Calculated properties

| Compound | Symmetry | System | Functional | Remark | Result |
|---|---|---|---|---|---|
| SnCuLa₃Se₇ | P6₃ | - | Boltzmann equation in r2SCAN+rVV10 | - | share of the lattice thermal conductivity that is tunnelling between modes at 300 K by the Boltzmann equation in r2SCAN 13.37 %; ratio of the best direction's lattice thermal conductivity to the worst's at 300 K by the Boltzmann equation in r2SCAN 1.14; lattice thermal conductivity in its worst direction at 300 K by the Boltzmann equation in r2SCAN 1.18 W/(m K); mean width of the phonons, as a share of their frequency, at 300 K by the Boltzmann equation in r2SCAN 1.86 %; mean lattice thermal conductivity at 300 K by the Boltzmann equation in r2SCAN 1.23 W/(m K) |
| orthorhombic Zn$_{2}$AlO$_{2}$N | Cmc2$_{1}$ | (100)-oriented surface | DFT-r2SCAN | - | surface energy 1.0 J/m2 |
| orthorhombic Tb$_{2}$GeSi | Amm2 | wavelength: 633, thickness: 10 | PBEsol, for the best-conducting or the mean polarisation | above a zero of ε1 at 1.29 eV that is too damped to count | energy of the lowest plasmon for the best-conducting or the mean polarisation 14.72 eV |
| monoclinic RhGeS | P2$_{1}$/c | - | QSGW | - | calculated band gap 0.3 eV |
| AlGeTe3 | P-31m | - | DFT-r2SCAN | - | electronic permittivity 10.32 |
| monoclinic Zr$_{2}$Se$_{3}$ | C2/m | wavelength: 633, thickness: 10 | r2SCAN, from the optical spectrum | - | plasma energy of the free electrons 3.72 eV |
| B1 HfC | - | - | G₀W₀@r2SCAN | - | lifetime of electrons at 2 eV by G0W0 16.7 fs; inelastic mean free path of electrons at 2 eV by G0W0 18.0 nm; inelastic mean free path of electrons at 5 eV by G0W0 4.13 nm; lifetime of holes at 2 eV by G0W0 14.4 fs; inelastic mean free path of holes at 2 eV by G0W0 8.2 nm |
| triclinic MgVO$_{3}$ | P$\bar{1}$ | - | r2SCAN+U | - | largest atomic moment 0.74 μB; magnetisation 0.00 T; lead of parallel spins over the best other order -4 meV per magnetic atom |
| Mg2Pd2Ga | C2/c | (110) surface | DFT-r2SCAN | - | surface energy 1.2 J/m2 |
| triclinic Fe$_{14}$O$_{15}$ | P$\bar{1}$ | - | r2SCAN+U | - | bulk modulus 170 GPa |
| AgInGeSe4 | I-4 | - | Boltzmann equation in r2SCAN | - | ratio of the best direction's lattice thermal conductivity to the worst's at 300 K by the Boltzmann equation in r2SCAN 1.05; lattice thermal conductivity in its worst direction at 300 K by the Boltzmann equation in r2SCAN 2.07 W/(m K); mean width of the phonons, as a share of their frequency, in r2SCAN at 300 K 2.2 %; mean lattice thermal conductivity at 300 K by the Boltzmann equation in r2SCAN 2.15 W/(m K) |
| Zr4C3O | Cmmm | - | isotropic Eliashberg theory in r2SCAN | - | superconducting temperature by isotropic Eliashberg theory in r2SCAN, with any correction for spin-orbit coupling 0.6 K |
| Ta2NbB2 | P4/mbm | - | the Boltzmann equation for a metal (on r2SCAN's electron-phonon coupling, with PBEsol's spin-orbit correction) | - | mean free path of electrons at 300 K in r2SCAN, with any correction for spin-orbit coupling 18.8 nm; phonon-limited resistivity at 300 K 8.94 μΩ cm; resistivity at 300 K of a square wire 8 nm wide in r2SCAN, with any correction for spin-orbit coupling 20.3 μΩ cm; Drude lifetime of the electrons at 300 K in r2SCAN, with any correction for spin-orbit coupling 25.7 fs; ratio of the highest to the lowest resistivity by direction in r2SCAN, with any correction for spin-orbit coupling 1.64; phonon-limited resistivity at 300 K along the best direction in r2SCAN, with any correction for spin-orbit coupling 6.62 μΩ cm |
| orthorhombic CuIn$_{2}$AsTe$_{2}$ | Imm2 | - | r2SCAN+rVV10 | - | formation energy -0.3 eV/atom |
| Cu2ZnGeTe2S2 | Pmn21 | - | derived from AMSET without the carriers' screening of phonons (r2SCAN's bands fitted to HSE06's, with spin-orbit coupling), and from the phonons' Boltzmann equation (r2SCAN) | - | peak figure of merit with electrons at 600 K for the lattice scaled from 300 K 0.384 |
| orthorhombic LaInS$_{3}$ | Pnma | - | DFT-r2SCAN | - | bulk modulus 80 GPa |